PET-OMAD-S+D3(BJ) (machine-learned potential) run on trigonal TiPb2S6 [P-3m1], under biaxial strain of +1.5% in the (0001) plane finished: E_strain = 3.676 meV atom⁻¹, ⟨σ_∥⟩ (tension positive) = 1.823 GPa
DFT (PBE) run on rhombohedral Mo2Ru3 [R-3m], under biaxial strain of +1% in the (10-10) plane finished: mean density of states in a window of roughly ±0.2 eV centred on E_F = 1.247 states/eV per atom, E_strain = 3.834 meV atom⁻¹, ⟨σ_∥⟩ (tension positive) = 4.414 GPa
vdW-DF run on PbMgSeTe [R3m] finished: atomic volume = 30 A^3/atom
PET-MAD-S 1.6+D3(BJ) (machine-learned potential) run on aluminium nitride finished: C44 = 118.8 GPa, Poisson's ratio (Voigt–Reuss–Hill average) = 0.236, H_V (empirical estimate) = 19.21 GPa, longitudinal acoustic velocity (polycrystalline average) = 10.56 km s⁻¹, speed of sound (shear waves, polycrystal) = 6.205 km s⁻¹, Debye characteristic temperature from elastic data = 941.1 K [experiment: C44 = 118 GPa (hexagonal, single crystal, 298 K), Poisson's ratio = 0.24 (ceramic, 298 K, hot-pressed), Vickers hardness = 1200 kgf/mm² (hexagonal), longitudinal speed of sound = 10127 m/s, or 10.127 km/s (wurtzite), transverse speed of sound = 6.36 km/s, Debye temperature = 950 K (hexagonal, from elastic constants, from polycrystalline elastic constants)]